Calculated properties

r²SCAN+D4 gives Cu4In intermetallic (space group I4/m) an electronic DOS in a window of about ±0.4 eV centered on the Fermi energy of 0.285 states/eV per atom.

r²SCAN gives Sc6Zn2HgAl3 (space group Cmmm) an electronic DOS in a window of about ±0.4 eV centered on the Fermi energy of 0.589 states/eV per atom, a highest Gamma-point phonon wavenumber of the calculated cell of 307.0 1/cm and an E_mix (ref. Sc2ZnAl and Sc2HgAl, both P4/mmm) of 6.208 meV per atom.

LDA gives hafnium titanium selenide (Hf2TiSe6) (space group C2/m) an electronic DOS in a window of about ±0.4 eV centered on the Fermi energy of 0.243 states/eV per atom.

rVV10 gives tungsten fluoride (WF5) (space group C2/c) (-1.2% biaxial strain in the (001) plane) an electronic DOS in a window of about ±0.4 eV centered on the Fermi energy of 0.595 states/eV per atom, a strain energy of 0.511 meV per atom and a mean biaxial stress (tension positive) of -0.503 GPa.

LDA predicts that Ta2TiSi3C6 (space group P3m1) (+2.4% shear strain between [0001] and [11-20]) has an electronic DOS in a window of about ±0.4 eV centered on the Fermi energy of 0.317 states/eV per atom.

PBEsol predicts that HfTi5In2 intermetallic (space group Cmmm) (remark: doubtful: the average over energy may be far from the value at the Fermi level itself, and can even change the other way) has an electronic DOS in a window of about ±0.4 eV centered on the Fermi energy of 1.114 states/eV per atom.

r²SCAN gives yttrium titanium boride (YTiB4) (space group Pmmm) (1 + 1 superlattice) an electronic DOS in a window of about ±0.4 eV centered on the Fermi energy of 0.221 states/eV per atom, an intraband plasma frequency ωp (isotropic average) of 4.340 eV and an orientationally averaged ρλ figure of merit of 15.24 10⁻¹⁶ Ω m².

r²SCAN+rVV10 predicts that HgBi2 intermetallic (space group P-3m1) has an electronic DOS in a window of about ±0.4 eV centered on the Fermi energy of 0.317 states/eV per atom.

MS-PBEl predicts that tantalum tin selenide (TaSnSe2) (space group P-6m2) has an electronic DOS in a window of about ±0.4 eV centered on the Fermi energy of 0.411 states/eV per atom.

r²SCAN predicts that Nb2CoRh5 intermetallic (space group I4/mmm) has an electronic DOS in a window of about ±0.4 eV centered on the Fermi energy of 0.647 states/eV per atom, a highest Gamma-point phonon wavenumber of the calculated cell of 263.9 1/cm and an E_mix (ref. NbRh3 and NbCo3, both Pm-3m) of 20.75 meV per atom.

PBEsol gives Mg3Ir2Ag intermetallic (space group P4/mmm) an electronic DOS in a window of about ±0.4 eV centered on the Fermi energy of 0.428 states/eV per atom.

PBEsol gives V3Cr2W7 intermetallic (space group Immm) (+3.6% biaxial strain in the (100) plane, other dimensions held) an electronic DOS in a window of about ±0.4 eV centered on the Fermi energy of 0.571 states/eV per atom, a strain energy of 67.93 meV per atom and a mean biaxial stress (tension positive) of 19.50 GPa.

rVV10 predicts that WTiMo2Te8 (space group Pmm2) (at 1 GPa) has an electronic DOS in a window of about ±0.4 eV centered on the Fermi energy of 0.481 states/eV per atom.

LDA gives GaAl2AsN2 (space group P3m1) an electronic DOS in a window of about ±0.4 eV centered on the Fermi energy of 0.127 states/eV per atom.

r²SCAN+rVV10 gives Nb2CN (space group Amm2) an electronic DOS in a window of about ±0.4 eV centered on the Fermi energy of 0.362 states/eV per atom.

HISS gives SbRuO3 (space group R3c) (on the lattice of SbCrO3) an electronic DOS in a window of about ±0.4 eV centered on the Fermi energy of 0.263 states/eV per atom.

r²SCAN+rVV10 predicts that Nb4Si3GeS4 (space group I-42m) (on the lattice of Nb4Si3GeSe4) has an electronic DOS in a window of about ±0.4 eV centered on the Fermi energy of 0.382 states/eV per atom.

PBEsol gives nickel oxide (Ni3O4) (space group Cmmm) (remark: not the ground state; doubtful) an electronic DOS in a window of about ±0.4 eV centered on the Fermi energy of 0.788 states/eV per atom.

LDA gives Ta2Nb3VN6 (space group P-6m2) an electronic DOS in a window of about ±0.4 eV centered on the Fermi energy of 0.284 states/eV per atom.

mBEEF gives CuAu-I-type IrMn (+5.4% shear strain between [110] and [001]) an electronic DOS in a window of about ±0.4 eV centered on the Fermi energy of 1.065 states/eV per atom, a largest local spin magnetic moment μ_spin of 3.194 Bohr magnetons, a strain energy of 19.15 meV per atom and a shearing stress (τ) of 8.783 GPa.

r²SCAN gives tantalum tungsten nitride (TaWN2) (space group P31m) (remark: doubtful) an electronic DOS in a window of about ±0.4 eV centered on the Fermi energy of 0.491 states/eV per atom.

r²SCAN+SOC gives Ta2Nb4MoW5 intermetallic (space group I4/mmm) an electronic DOS in a window of about ±0.4 eV centered on the Fermi energy of 0.720 states/eV per atom and an E_mix (ref. TaNb2Mo3 and TaNb2W3, both P4/mmm) of -0.362 meV per atom.

PBEsol gives Ti6Au4InPb intermetallic (space group I4/mmm) an electronic DOS in a window of about ±0.4 eV centered on the Fermi energy of 1.103 states/eV per atom, a highest Gamma-point phonon wavenumber of the calculated cell of 252.2 1/cm and an E_mix (ref. Ti3Au2In and Ti3Au2Pb, both P4/mmm) of -7.999 meV per atom.

r²SCAN gives CoPd2Al3 intermetallic (space group P-3m1) an electronic DOS in a window of about ±0.4 eV centered on the Fermi energy of 0.531 states/eV per atom, an arithmetic mean of the Voigt and Reuss shear moduli of 47.51 GPa, an E_Hill of 130.9 GPa, a highest Gamma-point phonon wavenumber of the calculated cell of 326.2 1/cm, an E_mix (ref. PdAl and CoAl, both Pm-3m) of 83.22 meV per atom and a ν_VRH of 0.377.

vdW-DF gives Ru4Ni2Al3Ga3 intermetallic (space group I4/mmm) an electronic DOS in a window of about ±0.4 eV centered on the Fermi energy of 0.564 states/eV per atom.

r²SCAN gives hafnium titanium sulfide (Hf5TiS6) (space group P-62m) (+1% biaxial strain in the (0001) plane) an electronic DOS in a window of about ±0.4 eV centered on the Fermi energy of 0.130 states/eV per atom, a strain energy of 2.902 meV per atom and a mean biaxial stress (tension positive) of 2.738 GPa.

r²SCAN predicts that GeSn2 (space group P3m1) (+3% uniaxial strain along [0001]) has an electronic DOS in a window of about ±0.4 eV centered on the Fermi energy of 0.130 states/eV per atom, a strain energy of 7.457 meV per atom and a uniaxial stress σ (positive in tension) of 2.523 GPa.

GAM gives silver thallium telluride (AgTlTe2) (space group C2/m) (remark: doubtful: this method may have relaxed the cell to another structure than the given one) an electronic DOS in a window of about ±0.4 eV centered on the Fermi energy of 0.755 states/eV per atom.

PBEsol gives In4Te3N (space group Pm-3m) an electronic DOS in a window of about ±0.4 eV centered on the Fermi energy of 0.406 states/eV per atom, an arithmetic mean of the Voigt and Reuss shear moduli of 21.89 GPa, an E_Hill of 57.82 GPa, a highest Gamma-point phonon wavenumber of the calculated cell of 159.1 1/cm, a ν_VRH of 0.321 and a longitudinal wave velocity of the polycrystalline aggregate of 3.478 km s⁻¹.

SCAN gives La2AlGa intermetallic (space group C2) an electronic DOS in a window of about ±0.4 eV centered on the Fermi energy of 0.987 states/eV per atom.

SOGGA predicts that YRu2GeP (space group I4mm) has an electronic DOS in a window of about ±0.4 eV centered on the Fermi energy of 0.395 states/eV per atom.

PBEsol gives Sr2Cu3O5 (space group Cmmm) an electronic DOS in a window of about ±0.4 eV centered on the Fermi energy of 0.271 states/eV per atom.